[r2SCAN] La₂Pd₂Pt₄Si [#139]: density of states at the Fermi energy = 0.41 per eV per atom
[r2SCAN+rVV10 shifted to the HSE06 gap] BaCaMgAsP [#36]: long-wavelength index of refraction = 2.79, ε_inf = 7.78, real part of the complex refractive index at 589 nm = 3.30, Δn(λ → ∞) = 0.053, birefringence at a wavelength of 589 nm = 0.106, direct optical absorption onset E_onset at 1 μm⁻¹ = 1.89 eV
[r2SCAN] La₃Ir₂PtZn₃ [#189]: width of the hyperbolic frequency range = 0.00 eV, absorptive part ε_2 of the interband dielectric function averaged from 800 to 2500 nm = 44
[r2SCAN+U] PrNiO3 [R-3c]: λ_dip (reflectance) = 480 nm, reflectivity at the dip wavelength = 11 %
[r2SCAN] ZrCoPtIn [F-43m]: average Bader volume of Zr = 13.3 Å3, average Bader volume of Co = 14.9 Å3, average Bader volume of Pt = 23.3 Å3, average Bader volume of In = 16.7 Å3
[r2SCAN] Pt₄B [#129]: average Bader volume of Pt = 15.9 Å3, average Bader volume of B = 6.2 Å3
[r2SCAN+U] Ba₂Ti₂O₅ [#74]: resistivity × MFP, worst axis = 642 ×10⁻¹⁶ Ω m², spin polarisation of the current = 100 %
[r2SCAN] Y₂RuPd [#123]: density of states at the Fermi energy = 0.46 per eV per atom
[r2SCAN] Y₆ZnSi₂ [#71]: G = 42.7 GPa, Young's modulus of elasticity = 104 GPa, Poisson's coefficient ν = 0.21, mass per unit volume = 4.67 g/cm3, K = 60.4 GPa, universal anisotropic index = 0.07
[r2SCAN] Rh₂NbSn [#139]: occupation n_4d per Rh atom = 8.4, occupied Rh 4d band centre relative to E_F = -3.17 eV, occupation n_4d per Nb atom = 4.1, occupied Nb 4d band centre relative to E_F = -3.23 eV, occupation n_5s per Sn atom = 1.2, occupied Sn 5s band centre relative to E_F = -9.11 eV
[r2SCAN] NiCu5Zn4 [P4/mmm]: volume magnetization μ_0M = 0.024 T, spin polarization P at the Fermi energy = -5 %
[r2SCAN] Heusler Co₂VSi (remark: metallic, and in good metals electrons carry most of the heat): electronic thermal conductivity at room temperature from the Wiedemann–Franz law (PBEsol) = 11 W/mK, ratio of bulk modulus to shear modulus = 2.20, compressional wave velocity = 7.29 km s⁻¹, v_t = 3.88 km s⁻¹, average acoustic velocity = 4.33 km s⁻¹, T_Debye = 578 K, minimum lattice thermal conductivity κ_min = 1.7 W/mK
[r2SCAN] CoRh2Se2 [Ibam]: maximum integrated spin magnetization within an atomic sphere = 1.17 μ_B
[r2SCAN] Sr₃Zn₈ [#71]: imaginary part of the interband dielectric function at 3 eV = 4.1, imaginary part of the interband dielectric function at 5 eV = 3.7
[r2SCAN] NbCo₄Au [#216]: abs. cross section per particle volume (small sphere in water, 400–700 nm) = 12 μm²/μm³, abs. cross section per particle volume (small sphere in water, 700–1350 nm) = 3.7 μm²/μm³
[r2SCAN] Ni₂B [#12]: resistivity × MFP, worst axis = 17.3 ×10⁻¹⁶ Ω m²